{"formula": "rhombohedral Hg2LiNaCl6", "sg": "No. 148", "xc": "r2SCAN+rVV10", "average Na Bader charge [e]": 0.87, "average Li Bader charge [e]": 0.91, "average Hg Bader charge [e]": 0.92, "average Cl Bader charge [e]": -0.60}
{"formula": "tetragonal InAu5Cu2", "sg": "No. 139", "xc": "DFT (r2SCAN)", "formation enthalpy [eV/atom]": -0.1}
{"formula": "KTmSe2", "sg": "R-3m", "xc": "r2SCAN+rVV10", "NN Tm–Se separation [Å]": 2.83, "NN K–Se separation [Å]": 3.25}
{"formula": "monoclinic Rb2PF8", "sg": "No. 12", "xc": "hybrid DFT (HSE06)", "theoretical direct gap E_g^dir [eV]": 4.37}